Calculated properties

At the r2SCAN meta-GGA level, diffusion of Ta along the coincidence interface between Ir(111) and Ti-terminated TiN(111) (surface cell ratio 16:13, misorientation 13.9°, ε1 = 0.8% and ε2 = 0.8% in TiN) (remark: this method missed its lab check; an idealized interface; metastable, as the host can rebuild around the defect) shows a migration barrier of the pair of substitutional Ta and a vacancy on Ir sites (along [-101]) of 2.93 eV and a migration barrier of the pair of substitutional Ta and a vacancy on Ir sites (along [1-21]) of 2.93 eV.